First-principles data

Formula  Space group  Case  Method  Remark  Result
C40 NbSi2  No. 180  -  RPBE  not checked against measurements  ballistic-limit conductance per cross-sectional area, current crossing the (0001) plane 0.354 ×10¹⁵ S/m²; ballistic-limit conductance per cross-sectional area, current crossing the (10-10) plane 0.352 ×10¹⁵ S/m²; ballistic-limit conductance per cross-sectional area, current crossing the (11-20) plane 0.363 ×10¹⁵ S/m²; ballistic-limit conductance per cross-sectional area, current crossing the (10-11) plane 0.379 ×10¹⁵ S/m²; orientation-averaged ballistic conductance per unit area 0.372 ×10¹⁵ S/m²
Sr2Pt2Cd  No. 71  r²SCAN geometry, a < b < c setting  DFT (PBEsol)  -  ballistic-limit conductance per cross-sectional area, current crossing the (111) plane 0.502 ×10¹⁵ S/m²
1T-TiTe2  No. 164  after r2SCAN structural relaxation  r2SCAN meta-GGA  without dispersion, so weakly bound layers or chains may lie too far apart; the lattice has imaginary phonons at 295 K in one or more functionals  ballistic-limit conductance per cross-sectional area, current crossing the (0001) plane 0.0710 ×10¹⁵ S/m²; ballistic-limit conductance per cross-sectional area, current crossing the (10-10) plane 0.234 ×10¹⁵ S/m²; ballistic-limit conductance per cross-sectional area, current crossing the (11-20) plane 0.238 ×10¹⁵ S/m²; ballistic-limit conductance per cross-sectional area, current crossing the (10-11) plane 0.216 ×10¹⁵ S/m²
TaNi2Te2  No. 62  r2SCAN-optimized geometry with lattice parameters b < a < c  LAK  without dispersion, so weakly bound layers or chains may lie too far apart  ballistic-limit conductance per cross-sectional area, current crossing the (001) plane 0.0494 ×10¹⁵ S/m²; ballistic-limit conductance per cross-sectional area, current crossing the (100) plane 0.390 ×10¹⁵ S/m²; ballistic-limit conductance per cross-sectional area, current crossing the (010) plane 0.408 ×10¹⁵ S/m²; ballistic-limit conductance per cross-sectional area, current crossing the (110) plane 0.409 ×10¹⁵ S/m²; ballistic-limit conductance per cross-sectional area, current crossing the (101) plane 0.367 ×10¹⁵ S/m²; ballistic-limit conductance per cross-sectional area, current crossing the (011) plane 0.401 ×10¹⁵ S/m²
MgNi2Sn  Fm-3m  -  HSE06 hybrid DFT  not checked against measurements  ballistic-limit conductance per cross-sectional area, current crossing the (001) plane 0.906 ×10¹⁵ S/m²; ballistic-limit conductance per cross-sectional area, current crossing the (110) plane 0.910 ×10¹⁵ S/m²; ballistic-limit conductance per cross-sectional area, current crossing the (111) plane 0.935 ×10¹⁵ S/m²; orientation-averaged ballistic conductance per unit area 0.917 ×10¹⁵ S/m²
Sc3NiC4  No. 71  r²SCAN geometry, a < b < c setting  HSE06 hybrid DFT  -  ballistic-limit conductance per cross-sectional area, current crossing the (001) plane 0.0923 ×10¹⁵ S/m²; ballistic-limit conductance per cross-sectional area, current crossing the (100) plane 0.322 ×10¹⁵ S/m²; ballistic-limit conductance per cross-sectional area, current crossing the (010) plane 0.221 ×10¹⁵ S/m²; ballistic-limit conductance per cross-sectional area, current crossing the (110) plane 0.284 ×10¹⁵ S/m²; ballistic-limit conductance per cross-sectional area, current crossing the (101) plane 0.312 ×10¹⁵ S/m²; ballistic-limit conductance per cross-sectional area, current crossing the (011) plane 0.210 ×10¹⁵ S/m²
CrB-type ZrSi  -  r2SCAN-relaxed structure, c < a < b  r2SCAN meta-GGA  -  ballistic-limit conductance per cross-sectional area, current crossing the (111) plane 0.313 ×10¹⁵ S/m²
B2 RuAl  Pm-3m  -  DFT (PBEsol)  not checked against measurements  ballistic-limit conductance per cross-sectional area, current crossing the (001) plane 1.28 ×10¹⁵ S/m²; ballistic-limit conductance per cross-sectional area, current crossing the (110) plane 1.37 ×10¹⁵ S/m²; ballistic-limit conductance per cross-sectional area, current crossing the (111) plane 1.39 ×10¹⁵ S/m²; orientation-averaged ballistic conductance per unit area 1.36 ×10¹⁵ S/m²
SrCu2Si2  No. 139  -  r²SCAN + spin-orbit coupling  not checked against measurements  ballistic-limit conductance per cross-sectional area, current crossing the (001) plane 0.663 ×10¹⁵ S/m²; ballistic-limit conductance per cross-sectional area, current crossing the (100) plane 0.567 ×10¹⁵ S/m²; ballistic-limit conductance per cross-sectional area, current crossing the (110) plane 0.551 ×10¹⁵ S/m²; ballistic-limit conductance per cross-sectional area, current crossing the (101) plane 0.586 ×10¹⁵ S/m²; ballistic-limit conductance per cross-sectional area, current crossing the (111) plane 0.563 ×10¹⁵ S/m²; orientation-averaged ballistic conductance per unit area 0.600 ×10¹⁵ S/m²
hexagonal Laves phase WBe2  -  after r2SCAN structural relaxation  r2SCAN meta-GGA  -  ballistic-limit conductance per cross-sectional area, current crossing the (0001) plane 0.509 ×10¹⁵ S/m²; ballistic-limit conductance per cross-sectional area, current crossing the (10-10) plane 0.373 ×10¹⁵ S/m²; ballistic-limit conductance per cross-sectional area, current crossing the (11-20) plane 0.382 ×10¹⁵ S/m²; ballistic-limit conductance per cross-sectional area, current crossing the (10-11) plane 0.410 ×10¹⁵ S/m²
KAu4Sn6  No. 70  r²SCAN geometry, a < b < c setting  r²SCAN + spin-orbit coupling  -  ballistic-limit conductance per cross-sectional area, current crossing the (111) plane 0.296 ×10¹⁵ S/m²
BaAl2Si2  I4/mmm  r2SCAN structure  r²SCAN + spin-orbit coupling  -  ballistic-limit conductance per cross-sectional area, current crossing the (001) plane 0.168 ×10¹⁵ S/m²; ballistic-limit conductance per cross-sectional area, current crossing the (100) plane 0.190 ×10¹⁵ S/m²; ballistic-limit conductance per cross-sectional area, current crossing the (110) plane 0.195 ×10¹⁵ S/m²; ballistic-limit conductance per cross-sectional area, current crossing the (101) plane 0.191 ×10¹⁵ S/m²; ballistic-limit conductance per cross-sectional area, current crossing the (111) plane 0.196 ×10¹⁵ S/m²
SrAlGe  No. 187  after r2SCAN structural relaxation  r²SCAN + spin-orbit coupling  the lattice has imaginary phonons at 295 K in one or more functionals  ballistic-limit conductance per cross-sectional area, current crossing the (0001) plane 0.296 ×10¹⁵ S/m²; ballistic-limit conductance per cross-sectional area, current crossing the (10-10) plane 0.414 ×10¹⁵ S/m²; ballistic-limit conductance per cross-sectional area, current crossing the (11-20) plane 0.411 ×10¹⁵ S/m²; ballistic-limit conductance per cross-sectional area, current crossing the (10-11) plane 0.382 ×10¹⁵ S/m²
Y3Zn11  Immm  r2SCAN structure, axes a < b < c  HSE06 hybrid DFT  -  ballistic-limit conductance per cross-sectional area, current crossing the (111) plane 0.532 ×10¹⁵ S/m²
MgPt5P  No. 123  after r2SCAN structural relaxation  DFT (PBEsol)  -  ballistic-limit conductance per cross-sectional area, current crossing the (001) plane 0.474 ×10¹⁵ S/m²; ballistic-limit conductance per cross-sectional area, current crossing the (100) plane 0.485 ×10¹⁵ S/m²; ballistic-limit conductance per cross-sectional area, current crossing the (110) plane 0.495 ×10¹⁵ S/m²; ballistic-limit conductance per cross-sectional area, current crossing the (101) plane 0.496 ×10¹⁵ S/m²; ballistic-limit conductance per cross-sectional area, current crossing the (111) plane 0.502 ×10¹⁵ S/m²
Zr2Ni2In  No. 127  after r2SCAN structural relaxation  HSE06 hybrid DFT  -  ballistic-limit conductance per cross-sectional area, current crossing the (001) plane 0.728 ×10¹⁵ S/m²; ballistic-limit conductance per cross-sectional area, current crossing the (100) plane 0.307 ×10¹⁵ S/m²; ballistic-limit conductance per cross-sectional area, current crossing the (110) plane 0.289 ×10¹⁵ S/m²; ballistic-limit conductance per cross-sectional area, current crossing the (101) plane 0.673 ×10¹⁵ S/m²; ballistic-limit conductance per cross-sectional area, current crossing the (111) plane 0.633 ×10¹⁵ S/m²